{"compound": "NaZnGaBr4 (sodium zinc gallium bromide)", "space_group": "P21/m, monoclinic", "method": "r2SCAN+rVV10", "electron effective mass m* [m_e]": 0.64}
{"compound": "C9H7Mo2N7O6", "space_group": "P-1", "method": "r2SCAN+rVV10", "electron effective mass m* [m_e]": 3.50}